{"compound": "BaSrLaBiO6", "space_group": "P-1, No. 2", "method": "PBEsol, on the structure from HSE06", "optical dielectric constant ε_∞ (PBEsol)": 4.72}